DFT results

Rb₃NaCr₂Br₉ in P-3m1 by hybrid DFT (HSE06) => theoretical band gap 0.41 eV
copper sulfate (CuSO₄) in Pban by r²SCAN+U+rVV10 => critical temperature for antiferromagnetic order 21 K, T_ord (mean field) 39 K, paramagnetic Curie–Weiss temperature -41 K, magnon band width 21 meV, maximum magnon velocity 13 km/s, smallest spin wave velocity 1.4 km/s; vs measured: CuSO4 (Pnma): Néel temperature 34.5 K, Curie-Weiss temperature -77.5 K
Au4BiSb in Amm2 by DFT (r2SCAN) => spectral extent of optical hyperbolicity 0.00 eV, interband ε_2 averaged over 800–2500 nm 44
Ni₂GaGeO₆ in R3 by hybrid DFT (HSE06) => theoretical band gap 1.46 eV
Tl₃MgIn₃Br₈ in R-3m by r²SCAN+rVV10 => average Bader volume of Tl 33.0 Å³, average Bader volume of Mg 6.2 Å³, average Bader volume of In 31.9 Å³, average Bader volume of Br 38.3 Å³
Mg2SiSe4 in Pnma by hybrid DFT (HSE06) => theoretical band gap 3.07 eV
EuMg2Si2 in I4/mmm by DFT (r2SCAN) => DOS at E_F 0.41 per eV per atom
Ag2PbNpI8 in P-1 by r²SCAN+U => ΔE_f -0.75 eV/atom